Computed values

With TASK on r2SCAN geometries, we obtain for F-43m InAs containing 5.6×10²⁰ cm⁻³ of Se_As defects (3.12% of As sites) (without spin-orbit coupling, r2SCAN+rVV10 cell size and shape kept as before doping, periodically spaced neutral dopants) (remark: not checked against measurements; the sampled k-points may miss some valleys) a penetration of the Fermi level into the conduction band of 1.263 eV.

With TASK on r2SCAN geometries, we obtain for Si (Fd-3m) with Sb on 0.781% of the Si sites (3.9×10²⁰ cm⁻³) (periodic array of neutral dopants, at the undoped r2SCAN lattice, no spin-orbit coupling) (remark: not checked against measurements) an E_F − E_C (undoped host with the same number of electrons in jellium) of 0.169 eV.

With HSE06 on r2SCAN geometries, we obtain for P-doped SnO2 (P42/mnm, 6.25% of Sn sites substituted, 1.7×10²¹ cm⁻³) (neutral dopants on a regular lattice, r2SCAN cell of the dopant-free crystal, SOC off) (remark: not checked against measurements; the Fermi level is uncertain) a penetration of the Fermi level into the conduction band of 1.706 eV.

With TASK on r2SCAN geometries, we obtain for c-Ge (Fd-3m) at a substitutional P doping level of 8.1×10²⁰ cm⁻³ (atomic fraction 1.85%) (neutral dopants on a regular lattice, r2SCAN cell of the dopant-free crystal, SOC off, L valley used for the CBM) (remark: not checked against measurements) an ε_F − ε_c for rigid undoped-host bands at matched electron concentration of 0.458 eV and a DOS(E_F) of the pristine host under equivalent rigid-band electron doping of 3.9e+21 per eV per cm³.

Calculations on c-Si (Fd-3m) at a substitutional Sb doping level of 9.2×10²⁰ cm⁻³ (atomic fraction 1.85%) (neutral dopants on a regular lattice, r2SCAN cell of the dopant-free crystal, SOC off) with HSE06 on r2SCAN geometries (remark: not checked against measurements) yield an ε_F − ε_c for rigid undoped-host bands at matched electron concentration of 0.267 eV and a DOS(E_F) of the pristine host under equivalent rigid-band electron doping of 6.2e+21 per eV per cm³.

With TASK on r2SCAN geometries, we obtain for c-Ge (Fd-3m) at a substitutional As doping level of 6.8×10²⁰ cm⁻³ (atomic fraction 1.56%) (neutral dopants on a regular lattice, r2SCAN cell of the dopant-free crystal, SOC off, L valley used for the CBM) (remark: not checked against measurements) an ε_F − ε_c for rigid undoped-host bands at matched electron concentration of 0.418 eV and a DOS(E_F) of the pristine host under equivalent rigid-band electron doping of 3e+21 per eV per cm³.

Calculations on InGaZnO4 (R3m) containing 1.4×10²¹ cm⁻³ of Zr_In defects (11.1% of In sites) (gallium and zinc occupying different crystal layers, neutral dopant superlattice, r2SCAN cell parameters of the undoped host, SOC excluded) with LAK on r2SCAN geometries (remark: not checked against measurements) yield an E_F − E_C (undoped host with the same number of electrons in jellium) of 1.312 eV.

With LAK on r2SCAN geometries, we obtain for c-Ge (Fd-3m) at a substitutional Sb doping level of 2.0×10²⁰ cm⁻³ (atomic fraction 0.463%) (neutral dopants on a regular lattice, r2SCAN cell of the dopant-free crystal, SOC off, L valley used for the CBM) (remark: not checked against measurements) an ε_F − ε_c for rigid undoped-host bands at matched electron concentration of 0.194 eV and a DOS(E_F) of the pristine host under equivalent rigid-band electron doping of 1.6e+21 per eV per cm³.

Calculations on InGaZnO4 (R3m) with Zr on 6.25% of the Zn sites (7.7×10²⁰ cm⁻³) (crystal with Ga and Zn in separate layers, periodic array of neutral dopants, at the undoped r2SCAN lattice, no spin-orbit coupling) with TASK on r2SCAN geometries (remark: not checked against measurements) yield an E_F − E_C (undoped host with the same number of electrons in jellium) of 1.341 eV.

Calculations on β-Ga2O3 (C2/m) with Ge on 2.5% of the Ga sites (9.5×10²⁰ cm⁻³) (periodic array of neutral dopants, site beside 4 O, at the undoped r2SCAN lattice, site symmetry m, no spin-orbit coupling) with TASK on r2SCAN geometries (remark: not checked against measurements; another form is close in energy, and other methods may prefer it) yield a penetration of the Fermi level into the conduction band of 0.957 eV.

Calculations on F-43m SiGe containing 8.7×10²⁰ cm⁻³ of P_Si defects (3.7% of Si sites) (ordered alloy phase, periodic dopants in the neutral charge state, undoped r2SCAN lattice vectors, spin-orbit effects omitted) with r2SCAN (remark: not checked against measurements) yield an ε_F − ε_c for rigid undoped-host bands at matched electron concentration of 0.260 eV and a DOS(E_F) of the pristine host under equivalent rigid-band electron doping of 5.3e+21 per eV per cm³.

Calculations on 3C-SiC (F-43m) with P on 1.56% of the C sites (7.6×10²⁰ cm⁻³) (periodic array of neutral dopants, at the undoped r2SCAN lattice, no spin-orbit coupling) with HSE06 on r2SCAN geometries (remark: not checked against measurements) yield an ε_F − ε_c for rigid undoped-host bands at matched electron concentration of 0.431 eV and a DOS(E_F) of the pristine host under equivalent rigid-band electron doping of 2.8e+21 per eV per cm³.

Calculations on InGaZnO4 (R3m) with Ti on 25% of the In sites (3.1×10²¹ cm⁻³) (crystal with Ga and Zn in separate layers, periodic array of neutral dopants, at the undoped r2SCAN lattice, no spin-orbit coupling) with LAK on r2SCAN geometries (remark: not checked against measurements; dopant states pin the Fermi level, so the carrier count is an estimate) yield an ε_F − ε_c for rigid undoped-host bands at matched electron concentration of 0.650 eV and a DOS(E_F) of the pristine host under equivalent rigid-band electron doping of 1e+21 per eV per cm³.

Calculations on GaN (P63mc) with Si on 1.39% of the Ga sites (6.1×10²⁰ cm⁻³) (periodic array of neutral dopants, at the undoped r2SCAN lattice, no spin-orbit coupling) with LAK on r2SCAN geometries (remark: not checked against measurements) yield a penetration of the Fermi level into the conduction band of 0.924 eV.

Calculations on 3C-SiC (F-43m) containing 1.8×10²¹ cm⁻³ of substitutional As_Si (3.7% of the Si sublattice) (neutral dopants on a regular lattice, r2SCAN cell of the dopant-free crystal, SOC off) with r2SCAN (remark: not checked against measurements) yield an ε_F − ε_c for rigid undoped-host bands at matched electron concentration of 0.711 eV and a DOS(E_F) of the pristine host under equivalent rigid-band electron doping of 4.3e+21 per eV per cm³.

Calculations on InGaZnO4 (R3m) containing 3.1×10²¹ cm⁻³ of Al_Zn defects (25% of Zn sites) (gallium and zinc occupying different crystal layers, neutral dopant superlattice, r2SCAN cell parameters of the undoped host, SOC excluded) with TASK on r2SCAN geometries (remark: not checked against measurements) yield an ε_F − ε_c for rigid undoped-host bands at matched electron concentration of 1.899 eV and a DOS(E_F) of the pristine host under equivalent rigid-band electron doping of 3.3e+21 per eV per cm³.

Calculations on Ta-doped InGaZnO4 (R3m, 6.25% of Ga sites, 7.7×10²⁰ cm⁻³) (gallium and zinc occupying different crystal layers, neutral dopant superlattice, r2SCAN cell parameters of the undoped host, SOC excluded) with TASK on r2SCAN geometries (remark: not checked against measurements) yield an ε_F − ε_c for rigid undoped-host bands at matched electron concentration of 1.326 eV and a DOS(E_F) of the pristine host under equivalent rigid-band electron doping of 2.2e+21 per eV per cm³.

With LAK on r2SCAN geometries, we obtain for InGaZnO4 (R3m) containing 3.1×10²¹ cm⁻³ of Ta_Ga defects (25% of Ga sites) (gallium and zinc occupying different crystal layers, neutral dopant superlattice, r2SCAN cell parameters of the undoped host, SOC excluded) (remark: not checked against measurements; dopant states pin the Fermi level, so the carrier count is an estimate) an ε_F − ε_c for rigid undoped-host bands at matched electron concentration of 2.201 eV and a DOS(E_F) of the pristine host under equivalent rigid-band electron doping of 3.9e+21 per eV per cm³.

With TASK on r2SCAN geometries, we obtain for ZnO (P63mc) with Al on 6.25% of the Zn sites (2.6×10²¹ cm⁻³) (periodic array of neutral dopants, at the undoped r2SCAN lattice, no spin-orbit coupling) (remark: not checked against measurements) an E_F − E_C (undoped host with the same number of electrons in jellium) of 1.741 eV.

With TASK on r2SCAN geometries, we obtain for InGaZnO4 (R3m) with H on 2.78% of the O sites (1.4×10²¹ cm⁻³) (crystal with Ga and Zn in separate layers, periodic array of neutral dopants, site beside 1 Ga and 3 Zn, at the undoped r2SCAN lattice, site symmetry m, no spin-orbit coupling) (remark: not checked against measurements) an E_F − E_C (undoped host with the same number of electrons in jellium) of 1.262 eV.

With TASK on r2SCAN geometries, we obtain for P63mc 4H-SiC with 2.78% As occupancy of the C sublattice (1.3×10²¹ cm⁻³) (neutral dopant in a periodic supercell, hexagonal site with 4 Si neighbors, undoped r2SCAN lattice parameters, 3m site symmetry, without SOC) (remark: not checked against measurements; another form is close in energy, and other methods may prefer it) an ε_F − ε_c for rigid undoped-host bands at matched electron concentration of 0.431 eV and a DOS(E_F) of the pristine host under equivalent rigid-band electron doping of 7.2e+21 per eV per cm³.

Calculations on monoclinic β-Ga2O3 (C2/m) with 4.17% of the Ga atoms replaced by Ta (1.6×10²¹ cm⁻³) (neutral dopants periodically arranged on sites with 6-fold oxygen coordination, undoped lattice constants from r2SCAN, SOC omitted) with LAK on r2SCAN geometries (remark: not checked against measurements) yield an ε_F − ε_c for rigid undoped-host bands at matched electron concentration of 1.339 eV and a DOS(E_F) of the pristine host under equivalent rigid-band electron doping of 2.3e+21 per eV per cm³.

With LAK on r2SCAN geometries, we obtain for Te-doped Si3Ge (P-4m2, 2.08% of Si sites substituted, 7.5×10²⁰ cm⁻³) (ordered alloy, periodic array of neutral dopants, site beside 2 Si and 2 Ge, at the undoped r2SCAN lattice, site symmetry mm2, no spin-orbit coupling) (remark: not checked against measurements; another form is close in energy, and other methods may prefer it) an ε_F − ε_c for rigid undoped-host bands at matched electron concentration of 0.499 eV and a DOS(E_F) of the pristine host under equivalent rigid-band electron doping of 7.3e+21 per eV per cm³.

Calculations on P63mc 4H-SiC with 2.78% N occupancy of the C sublattice (1.3×10²¹ cm⁻³) (neutral dopant in a periodic supercell, hexagonal site with 4 Si neighbors, undoped r2SCAN lattice parameters, 3m site symmetry, without SOC) with HSE06 on r2SCAN geometries (remark: not checked against measurements; another form is close in energy, and other methods may prefer it) yield an E_F − E_C (undoped host with the same number of electrons in jellium) of 0.384 eV.

Calculations on Bi-doped Si3Ge (P-4m2, 6.25% of Ge sites substituted, 7.5×10²⁰ cm⁻³) (ordered alloy phase, periodic dopants in the neutral charge state, undoped r2SCAN lattice vectors, spin-orbit effects omitted) with HSE06 on r2SCAN geometries (remark: not checked against measurements; the sampled k-points may miss some valleys) yield an E_F − E_C (undoped host with the same number of electrons in jellium) of 0.409 eV.

Calculations on c-Si (Fd-3m) at a substitutional Te doping level of 7.7×10²⁰ cm⁻³ (atomic fraction 1.56%) (neutral dopants on a regular lattice, r2SCAN cell of the dopant-free crystal, SOC off) with TASK on r2SCAN geometries (remark: not checked against measurements) yield an E_F − E_C (undoped host with the same number of electrons in jellium) of 0.363 eV.

With LAK on r2SCAN geometries, we obtain for c-Ge (Fd-3m) at a substitutional Bi doping level of 3.4×10²⁰ cm⁻³ (atomic fraction 0.781%) (neutral dopants on a regular lattice, r2SCAN cell of the dopant-free crystal, SOC off, L valley used for the CBM) (remark: not checked against measurements; the sampled k-points may miss some valleys) a penetration of the Fermi level into the conduction band of 0.255 eV.

Calculations on heavily iodine-doped ZnO (P63mc, 6.25% of the oxygen replaced, 2.6×10²¹ dopant atoms/cm³) (neutral dopants on a regular lattice, r2SCAN cell of the dopant-free crystal, SOC off) with HSE06 on r2SCAN geometries (remark: not checked against measurements) yield an E_F − E_C (undoped host with the same number of electrons in jellium) of 1.854 eV.

Calculations on heavily boron-doped ZnO (P63mc, 6.25% of the zinc replaced, 2.6×10²¹ dopant atoms/cm³) (neutral dopants on a regular lattice, r2SCAN cell of the dopant-free crystal, SOC off) with r2SCAN (remark: not checked against measurements) yield an E_F − E_C (undoped host with the same number of electrons in jellium) of 1.785 eV.

Calculations on heavily tin-doped GaN (P63mc, 2.78% of the gallium replaced, 1.2×10²¹ dopant atoms/cm³) (neutral dopants on a regular lattice, r2SCAN cell of the dopant-free crystal, SOC off) with TASK on r2SCAN geometries (remark: not checked against measurements) yield a penetration of the Fermi level into the conduction band of 1.207 eV.

With LAK on r2SCAN geometries, we obtain for In2O3 in the Ia-3 structure with 3.12% substitution of In by W (9.5×10²⁰ cm⁻³) (ordered neutral dopants, site CN = 6 (O neighbors), undoped-host lattice (r2SCAN), site sym. 2, w/o SOC) (remark: not checked against measurements; another form is close in energy, and other methods may prefer it) an E_F − E_C (undoped host with the same number of electrons in jellium) of 1.174 eV.

With TASK on r2SCAN geometries, we obtain for F-43m InAs containing 2.8×10²⁰ cm⁻³ of Se_As defects (1.56% of As sites) (without spin-orbit coupling, r2SCAN+rVV10 cell size and shape kept as before doping, periodically spaced neutral dopants) (remark: not checked against measurements; the sampled k-points may miss some valleys) an E_F − E_C (undoped host with the same number of electrons in jellium) of 1.133 eV.